Computed values

Formula & Space group & Functional & Remark & Energy of mixing from Mo3WS8 and Mo3WSe8 in the Imm2 structure [meV/atom] \\
\hline
Mo3WSeS7 & Cm & HSE06+D3(BJ) & doubtful: it includes the strain energy of another functional's geometry & -0.391 \\